Computed values

At the DFT-r2SCAN level, the Σ9(221)[1-10] STGB in CsCl-type NiAl with Mo substituted for Al (areal solute density 1.35 atoms/nm²) (remark: not checked against measurements; a lower structure may exist) shows a lowest segregation energy relative to the same kind of site in bulk NiAl (negative if bound) of -0.92 eV.